DFT results

B3PW91 predicts that SnPbSi₄Ge₆ (#5) (remark: doubtful: it includes the strain energy of another functional's geometry) has a mixing enthalpy with respect to C2221 SnSi₂Ge₃ and C2221 PbSi₂Ge₃ of 0.845 meV per atom. TM predicts that a neutral Cu vacancy in PdCu2In (P4/mmm) (32-atom cell, from the pure elements) (remark: doubtful: it includes the strain energy of another functional's geometry) has a ΔE_f of 0.81 eV. r2SCAN+SOC gives Mg₂Zr₂Ti (#139) an electronic DOS in a window of about ±0.4 eV centered on the Fermi energy of 0.689 states/eV per atom. OFR2 predicts that a neutral Au-on-In antisite (next to 3 Ag, 5 Au and 2 In) in Au₃Ag₂In₃ (#12) (relative to the pure elements, supercell of 24 atoms) (remark: doubtful: it includes the strain energy of another functional's geometry) has a ΔE_f of 0.38 eV. PBEsol predicts that a neutral Sc vacancy in ScFeGe (P4/nmm) (24-atom cell) has an electronic DOS in a window of about ±0.4 eV centered on the Fermi energy of 0.993 states/eV per atom, a spin polarization ratio near the Fermi energy of -32.83 %, a net spin magnetisation per cell of 10.47 Bohr magnetons and a maximum spin magnetic moment on a single atom of 1.544 Bohr magnetons. r2SCAN gives Pt₅PdCu₆ (#10) a volume per atom of 13.4 A^3/atom. HISS+SOC gives the LaYCu₂O₄(112̄0) surface (#164) (t_film = 7.3 Å) a theoretical band gap of 3.94 eV. PBEsol gives ordered Hf₃Te₀.₇₅S₀.₂₅ (#1) an electronic DOS in a window of about ±0.4 eV centered on the Fermi energy of 0.693 states/eV per atom and a mixing enthalpy with respect to I4̄ Hf₃Te and I4̄ Hf₃S of 20.22 meV per atom. AM05 predicts that Cl substituting for C in Hf4TiC2N3 (Immm) (1 in 6) (remark: doubtful: it includes the strain energy of another functional's geometry) has a substitutional energy of 2.24 eV. HSE06 predicts that the LiYPo₂(112̄0) surface (#166) (t_film = 13.1 Å) has a mean distance to the closest neighbouring atom of 2.955 angstrom, a film thickness t from the outermost nuclear positions of 11.61 angstrom and a minimum nearest-neighbour distance of 2.868 angstrom. vdW-DF2 gives a neutral vacancy on the In sublattice (site 2 of 2) in Sc₂In₃GaN₆ (#12) (36-site supercell) (remark: doubtful: the moment doesn't fit the electron count, so bands are partly filled on this k-mesh) a net spin magnetisation per cell of 1.749 Bohr magnetons and a maximum spin magnetic moment on a single atom of 0.188 Bohr magnetons. SG4 predicts that a neutral C interstitial in CaBi (#123) (32-atom cell, Bi-rich growth conditions) (remark: doubtful: it includes the strain energy of another functional's geometry) has a ΔE_f of 2.68 eV.